SevenNet-0 (machine-learned potential) run on FeCo₂Ga intermetallic (No. 225) finished: G_VRH = 55.74 GPa, Young's modulus (Voigt–Reuss–Hill average) = 150.9 GPa, C11 = 210.4 GPa, C12 = 153.0 GPa, C44 = 86.70 GPa, Poisson's ratio (Voigt–Reuss–Hill average) = 0.354
PET-OMat-S (machine-learned potential) run on Fe4CoNi3 (P4/mmm) finished: G_VRH = 70.75 GPa, Young's modulus (Voigt–Reuss–Hill average) = 184.8 GPa, C11 = 294.7 GPa, C12 = 36.06 GPa, C13 = 133.7 GPa, C33 = 242.6 GPa
PET-OMat-S (machine-learned potential) run on HfZnPd6 (P4/mmm) finished: G_VRH = 54.28 GPa, Young's modulus (Voigt–Reuss–Hill average) = 145.9 GPa, C11 = 203.0 GPa, C12 = 134.8 GPa, C13 = 136.2 GPa, C33 = 183.1 GPa
EAM (force field) run on Ag₂Cu₇ intermetallic (No. 71) finished: G_VRH = 33.36 GPa, Young's modulus (Voigt–Reuss–Hill average) = 91.56 GPa, Poisson's ratio (Voigt–Reuss–Hill average) = 0.372, polycrystalline longitudinal sound velocity = 4.248 km/s, transverse sound velocity vt of the polycrystalline aggregate = 1.915 km/s, ΘD (elastic) = 270.7 K